Compound & Symmetry & System & Theory & Remark & Result \\
\hline
ordered W$_{0.75}$Mo$_{0.25}$Se$_{2}$ & Pmm2, No. 25 & neutral selenium-site vacancy (site 4 of 4), 24-atom supercell, referenced to the pure elements & LDA & doubtful: it includes the strain energy of another functional's geometry & ΔE$_{f}$ 3.35 eV \\
ordered Si$_{0.5}$Sn$_{0.5}$ & I$\bar{4}$m2, No. 119 & - & PBE & - & density of states within about 0.4 eV of the Fermi energy 0.119 states/eV per atom \\
Li$_{7}$SbO$_{6}$ & R3, No. 146 & neutral lithium interstitial, 28 atoms per supercell & PBEsol & - & greatest distance moved by any host atom 1.984 Å \\
Hf$_{2}$ZrCN & R3m, No. 160 & (11$\bar{2}$0) face, 6.5 Å thick film & PBEsol & - & surface energy 2.79 J/m2 \\